First-principles data

With r²SCAN, we obtain for ordered InP0.75As0.25 [Pmm2, No. 25] a formation energy of -0.38 eV per atom.